Computed values

When MoO2F2 [Fmm2] is calculated with DFT (PBEsol), the refractive index from the PBEsol electronic dielectric constant is 1.95 and the lowest momentum-conserving phonon energy for the band-edge transition is 11.7 meV.